Simulation summary

Cl2 adsorbed on Si(100)-(2×1), with one NH2 and one H on each dimer, and every NH2 on the same side of the row, coverage 0.85 per nm², reacted: split into Cl (on Si) and Cl (unbound), 1 Cl-Cl bond opened
functional: r2SCAN+rVV10
remark: not checked against measurements; other products may be lower
reactive adsorption energy from the gas (negative if exothermic): -3.82 eV

Mo(NMe2)4 adsorbed on amorphous SiO2 with 4.1 F per nm², coverage 0.69 per nm², reacted: 1 of its N on 1 Si, its Mo on 2 O, inserted into a surface bond, and in the surface 1 Si-O bond opened
functional: rev-vdW-DF2//r2SCAN+rVV10
remark: not checked against measurements; one small patch, and a learned potential made the glass; the surface is metastable, as it has a lower form; other products may be lower
reactive adsorption energy from the gas (negative if exothermic): -0.72 eV

ZrCl4 adsorption on OH- and H-covered Ge(100)-2×1, one OH and one H per dimer, all OH on the same side of the row, coverage 0.78 per nm², reacted: split into ZrOHCl3 (with OH from the surface, on O) and Cl (on Ge), 1 Zr-Cl bond opened
functional: r2SCAN+rVV10
remark: not checked against measurements; other products may be lower
reactive adsorption energy from the gas (negative if exothermic): -1.70 eV

GeCl4 on clean α-Al2O3(0001), coverage 0.73 per nm², reacted: split into GeCl3 (on Al and O) and Cl (on Al), 1 Ge-Cl bond opened
functional: rev-vdW-DF2//r2SCAN+rVV10
remark: not checked against measurements; other products may be lower
reactive adsorption energy from the gas (negative if exothermic): -1.70 eV

BuPO3H2 adsorbed on amorphous HfO2 with 6.7 OH per nm², coverage 0.42 per nm², reacted: split into C4H10PO3 (on Hf) and H (on O), 1 O-H bond opened
functional: ωB97M-V//r2SCAN+rVV10
remark: not checked against measurements; one small patch, and a learned potential made the glass; other products may be lower
reactive adsorption energy from the gas (negative if exothermic): -2.66 eV